DFT results

| Compound | Case | Functional | Remark | Result |
|---|---|---|---|---|
| aqueous YF2(H2O)-OY(OH)2(H2O) + H2O2 reaction (Y–O cleaved, etchant O–O bond preserved, Y2O3 cluster model) | 3 added explicit waters, c(etchant) = 1 mol/L, via initial addition of the new group to the metal | ωB97M-V/SMD//B3LYP-D4 | this method missed its lab check; includes the metal's uptake of water; the metal may hold too few waters; forms with a further bridge, which can be much lower, were left out | electronic energy of the third intermediate, bond-intact adduct with a new group other than water on the metal, measured from the separated reactants -160.2 kJ mol⁻¹; electronic energy of the fourth transition state (Y–O bond breaking) with respect to the isolated reactants -128.2 kJ mol⁻¹ |
| Si–N bond cleavage by aqueous HF2⁻ in the silicon nitride cluster model Si(NHSiH3)F2-NHSiH3 | with 3 extra explicit water molecules and 1 M etchant, via an associative route | ωB97M-V/SMD//B3LYP-D4 | this method missed its lab check | electronic energy of the third intermediate (an adduct) with respect to the isolated reactants -74.1 kJ mol⁻¹ |